DFT results

Formula	Case	Theory	Remark	Result
slab model of the orthorhombic Pca21 Hf0.5Zr0.5O2 (101) surface (free-standing, 6 cation layers)	c-axis polarization, plane-by-plane Hf/Zr alternation, 1×2 surface supercell, 1 extra O²⁻ on the positive surface and as many missing from the negative surface per 74 Å²	LDA on r2SCAN+rVV10 geometries	not checked against measurements	vacuum-level shift on going from the negatively to the positively polarised face 0.32 eV
Si(110), with one H on each top Si atom	etch step (*Si)(*SiH)Si(OH)2 + H2O(g) → (*Si)Si(OH)3 + *SiH2 (H2O breaking the Si-Si chain bond; once the site has reacted with 1 H2O), 1.25 nm² cell	rev-vdW-DF2//r2SCAN+rVV10	not checked against measurements	E_ads of the reactant (negative if bound) -0.47 eV; relative energy of the product (separated reactants = 0) -0.21 eV
amorphous VSi2	melt-quenched, begun with parallel moments	PBEsol	not fully relaxed; a learned potential made the glass	minimum V–V interatomic distance 2.40 Å; smallest distance between vanadium and silicon atoms 2.28 Å; minimum Si–Si interatomic distance 2.30 Å
corundum (Al2O3)	C atom occupying an O lattice site neighboring a Hf atom occupying an Al lattice site, charge 0, spin 1/2, about C1 symmetry, nucleus: C with 3 Al at 1.91 to 2.01 Å and 1 Hf at 2.05 Å, part of the defect and with the most spin	PBEsol on HSE06 geometries	-	carbon-13 contact hyperfine coupling 49.1 MHz; dipolar part of the ¹³C hyperfine interaction, (A∥ − A_iso)/2 61.1 MHz; spin-up minus spin-down electron count in the atom's Voronoi cell 0.696 electrons